Computed values

With r²SCAN, we obtain for Rh4CuAl3 [R-3m, No. 166] an interband ε2 at 3 eV of 14 and an interband ε2 at 5 eV of 4.5.
Calculations on SrLaGa2 [P21/m, No. 11] with r²SCAN yield an interband ε2 at 3 eV of 7.5 and an interband ε2 at 5 eV of 7.2.
Calculations on LaZrNbN3 [P21/m] with r²SCAN yield an interband ε2 at 3 eV of 9.6 and an interband ε2 at 5 eV of 6.3.
With r²SCAN+rVV10, we obtain for CaLaRh [R-3m, No. 166] an interband ε2 at 3 eV of 9.4 and an interband ε2 at 5 eV of 4.6.
Calculations on BaMg2Au2Sn2 [R-3m, No. 166] with r²SCAN yield an interband ε2 at 0.5 eV of 18, an interband ε2 at 0.75 eV of 11, an interband ε2 at 1 eV of 12, an interband ε2 at 1.25 eV of 11, an interband ε2 at 1.5 eV of 13 and an interband ε2 at 2 eV of 14.
With r²SCAN, we obtain for LaPd5Au2 [I4/mmm] an interband ε2 at 0.5 eV of 6.2, an interband ε2 at 0.75 eV of 25, an interband ε2 at 1 eV of 40, an interband ε2 at 1.25 eV of 49, an interband ε2 at 1.5 eV of 30 and an interband ε2 at 2 eV of 23.
With r²SCAN, we obtain for UIr2Ge2 [P4/nmm, No. 129] an interband ε2 at 0.5 eV of 65, an interband ε2 at 0.75 eV of 56, an interband ε2 at 1 eV of 37, an interband ε2 at 1.25 eV of 21, an interband ε2 at 1.5 eV of 21 and an interband ε2 at 2 eV of 17.
Calculations on SrAg6In2 [P4/mmm] with r²SCAN yield an interband ε2 at 0.5 eV of 104, an interband ε2 at 0.75 eV of 69, an interband ε2 at 1 eV of 34, an interband ε2 at 1.25 eV of 17, an interband ε2 at 1.5 eV of 16 and an interband ε2 at 2 eV of 10.
With r²SCAN, we obtain for Sr2Ag5Ga3 [P-4m2] an interband ε2 at 0.5 eV of 68, an interband ε2 at 0.75 eV of 65, an interband ε2 at 1 eV of 41, an interband ε2 at 1.25 eV of 26, an interband ε2 at 1.5 eV of 22 and an interband ε2 at 2 eV of 18.
Calculations on Sc4RuCu2Zn [R-3m, No. 166] with r²SCAN yield an interband ε2 at 3 eV of 9.1 and an interband ε2 at 5 eV of 9.6.
With r²SCAN, we obtain for SmAu2Al2 [P4/nmm] an interband ε2 at 3 eV of 9.7 and an interband ε2 at 5 eV of 8.0.
With r²SCAN, we obtain for Cu3SbS4 [P-43m, No. 215] an interband ε2 at 0.5 eV of 22, an interband ε2 at 0.75 eV of 15, an interband ε2 at 1 eV of 6.8, an interband ε2 at 1.25 eV of 3.6, an interband ε2 at 1.5 eV of 3.7 and an interband ε2 at 2 eV of 5.5.